With r²SCAN, we obtain for Pd diffusion along the [1-210] symmetric tilt boundary with a (10-11) boundary plane in hcp Ru (remark: this method missed its lab check) a segregation energy from the energetically most favorable site in bulk ruthenium (negative if exothermic) of -0.14 eV.